DFT results

formula	symmetry	case	observed	theory	remark	result
Fe2Sc4SiGe3	Cm	-	-	GGA-PBEsol	-	magnetic moment 0.04 μB/atom
Co5IrCu2Al6	Pm	-	-	GGA-PBEsol	-	formation energy -0.10 eV/atom
Cu2ZnSnSe4	I-42m	Ga substituting for Cu, 1 in 10	-	optPBE-vdW	doubtful	substitution energy 0.01 eV
magnesium tetraboride	Pnma, No. 62	$\mathrm{Li_{B}}$ (5-fold site), 1/32 substitution	-	HSE	-	computed widest gap near the Fermi level 0.232 eV; computed gap between filled and empty levels 0.000 eV
(110)-oriented Y$_{6}$AsN$_{2}$S$_{2}$ surface	C2/m, No. 12	15.9 Å thick film	-	LDA	doubtful: it includes the strain energy of another functional's geometry	surface energy 1.28 J/m2
Ag$_{2}$Sn$_{3}$GeTe$_{6}$	P$\bar{1}$, No. 2	$\mathrm{Ge_{Te}}^{0}$ (next to 2 Ag, 1 Ge and 3 Sn), 36-atom simulation cell	-	HISS	-	density of states within about 0.4 eV of the Fermi level 0.275 states/eV per atom
(110)-oriented Ta$_{8}$Ru surface	I4/mmm, No. 139	20.7 Å thick film	-	GGA-PBEsol	-	surface energy 2.79 J/m2
CaRuPtSi$_{2}$	I$\bar{4}$m2, No. 119	$\mathrm{Ge_{Si}}$, 1/10 substitution	-	r2SCAN+SOC	-	density of states within about 0.4 eV of the Fermi level 0.322 states/eV per atom
SrAl4O7	C2/c	Au substituting for Al (site 1 of 2), 1 in 8	SrAl4O7 (C2/c): optical gap 5.11 eV (powder, doped with 15% Dy3+, combustion synthesis, UV absorption)	r²SCAN	doubtful	computed widest gap near the Fermi level 2.010 eV
(100)-oriented U$_{2}$Ni$_{2}$Sn surface	P4/mbm, No. 127	6.7 Å thick film	-	GGA-PBEsol	-	mean distance to the nearest neighbour 2.528 Å; distance between the film's outermost nuclei 4.713 Å; shortest distance between two atoms 2.481 Å
TiMn2Ga5	I4/mmm	(100) surface, 3.8 Å film	-	PBEsol+SOC	-	magnetic moment 0.75 μB/atom
Hf$_{2}$TiSnS$_{8}$	P3m1, No. 156	$\mathrm{Ti_{Hf}}^{0}$ (site 1 of 2), 36-atom simulation cell	-	LDA	-	computed widest gap near the Fermi level 0.384 eV; computed gap between filled and empty levels 0.384 eV
Cu$_{2}$InAlS$_{4}$	I$\bar{4}$2m, No. 121	$\mathrm{Pb_{Cu}}$, 1/8 substitution	-	vdW-DF2	-	computed gap between filled and empty levels 0.000 eV
(11$\bar{2}$0)-oriented Eu$_{2}$H$_{3}$Br surface	P$\bar{3}$m1, No. 164	4.0 Å thick film	-	HSE	-	magnetic moment 2.33 μB/atom
CsKLiAlH$_{6}$	F$\bar{4}$3m, No. 216	-	-	GGA-PBEsol	doubtful: the cell and its end members may not have kept one structure	energy of mixing from K2LiAlH6 and Cs2LiAlH6 in the Fm-3m structure 14.71 meV/atom
Pt4CuAl3	Fmmm	(100) surface, 5.9 Å film	-	r²SCAN	doubtful	density of states within about 0.2 eV of the Fermi level 0.430 states/eV per atom